Calculated properties

Task: estimate the HSE06 result for Pt_{Mo} in 2H-molybdenum ditelluride.
Answer: r_min(Pt–Te), charge state q = +1 2.65 Å, displacement of Pt from the lattice site in charge state +1 0.34 Å, r_min(Pt–Te), charge state q = 0 2.65 Å, displacement of Pt from the lattice site in charge state 0 0.31 Å, r_min(Pt–Te), charge state q = -1 2.66 Å and displacement of Pt from the lattice site in charge state -1 0.12 Å

Task: estimate the HSE06 result for Pt_{Bi} in BiSbTe3 [P2/m] (chemically ordered alloy).
Answer: r_min(Pt–Te), charge state q = +1 2.70 Å, displacement of Pt from the lattice site in charge state +1 0.33 Å, r_min(Pt–Te), charge state q = -1 2.65 Å and displacement of Pt from the lattice site in charge state -1 0.22 Å